Simulation summary

dissociation of SiH⁻ into Si⁻ and H in the gas phase by ωB97M-V//ωB97X-D3(BJ) (remark: not checked against measurements) -> 0 K dissociation energy 2.94 eV
perovskite-type SrTiO3 in which barium replaces 1 of the strontium atoms in 4 formula units, (001) film at +2% biaxial strain, space group Pm, pseudocubic axes a ≤ b by DFT-LDA (remark: not checked against measurements; functionals give different space groups; for one orientation of the dopants; the cell is polar, so this may be a frozen ferroelectric's response; omits the quantum motion that keeps real SrTiO3 non-polar; includes local shifts around the defects) -> ionic polarisation (point-charge model, formal valences) 24.4 μC cm⁻²
monoclinic Ga2O3, Cu substitutional on Ga, charge -1, spin 1/2, on the Ga site with 6 O at a mean 2.00 Å, about C1 symmetry, nucleus: Cu with 6 O at 1.95 to 2.25 Å, part of the defect and with the most spin by PBEsol on HSE06 geometries (remark: transition-metal guests' couplings missed their lab check; much of the isotropic part may be the PAW potential's error; the orbital term is left out, and may be large) -> ⁶³Cu isotropic hyperfine constant -171 MHz
fluorine substituting for oxygen in amorphous InGaZnO4 generated with a cooling rate of 270 K/ps, at an O site originally bonded to Ga at 1.82 Å, In at 2.14 Å, In at 2.32 Å by HSE06 (relaxed in HSE06) (remark: a learned potential made the glass; not checked against measurements; one site in one model) -> O vacancy filling energy relative to ½F2 (q = 0 empty, q = +1 filled, EF at the CBM, negative if exothermic) -4.05 eV, O vacancy filling energy relative to ½F2 (q = +2 empty, q = +1 filled, EF at the CBM, negative if exothermic) -4.00 eV